First-principles data

Calculations on a Cu substitutional on Si in 3C-SiC (3C polytype, charge -1, spin 1, about C3v symmetry, nucleus: C with 3 Si at 1.84 to 1.86 Å and 1 Cu at 2.02 Å, 2.02 Å from the atom with the most spin, mean of 3 alike) with DFT-HSE06 yield a principal ¹³C hyperfine coupling constant of smallest magnitude of 17.4 MHz, a ¹³C hyperfine tensor eigenvalue with the second-largest absolute value of 20.0 MHz, a largest-magnitude principal value of the ¹³C hyperfine tensor of 62.4 MHz and a core-polarization correction to the ¹³C Fermi-contact hyperfine coupling of -17.5 MHz.
With DFT-HSE06, we obtain for the complex formed by a substitutional Ge dopant and a C vacancy in diamond (C) (charge 0, spin 1, about D3d symmetry, nucleus: C with 4 C at 1.51 to 1.56 Å, 1.51 Å from the atom with the most spin, mean of 12 alike) a principal ¹³C hyperfine coupling constant of smallest magnitude of -2.11 MHz, a ¹³C hyperfine tensor eigenvalue with the second-largest absolute value of -4.13 MHz, a largest-magnitude principal value of the ¹³C hyperfine tensor of -4.94 MHz and a core-polarization correction to the ¹³C Fermi-contact hyperfine coupling of -0.42 MHz.